First-principles data

We ran PBEsol (partly with r²SCAN force constants) + T-matrix and Boltzmann transport on Auᵢ in aluminium nitride (AlN) (charge +1, no free-carrier scattering, 1e20 defects/cm³, 300 K, relaxation-time approximation) (remark: the same calculation in r2SCAN missed its lab check on dopants that give free carriers; the defect's scattering is probably a little low; rough, as an atom is too loosely held to be harmonic) and found that its phonon frequency (below which 50% of the heat is carried) is 6.5 THz and its phonon mean free path (below which 50% of the heat is carried) is 38 nm.
We ran HSE06 (partly with r²SCAN force constants) + T-matrix and Boltzmann transport on Cu_Si in 4H-carborundum (4H polytype, hexagonal (h) Si site, charge -2, 1 unpaired electron, no free-carrier scattering, 1e20 defects/cm³, 300 K, relaxation-time approximation) (remark: the same calculation in r2SCAN missed its lab check on dopants that give free carriers; the defect's scattering is probably a little low; leaves out scattering by the defect's spin or reorientation; rough, as its electronic state depends on the k-points) and found that its phonon frequency (below which 50% of the heat is carried) is 2.4 THz and its phonon mean free path (below which 50% of the heat is carried) is 1600 nm.